Computed values

r2SCAN predicts that Bi4MnS7 in C2/m, No. 12 has a second-order elastic constant C44 of 10.4 GPa, a second-order elastic constant C55 of 23.8 GPa, a second-order elastic constant C66 of 37.3 GPa, a second-order elastic constant C15 of -1.5 GPa, a second-order elastic constant C25 of 1.7 GPa and a second-order elastic constant C35 of 2.3 GPa.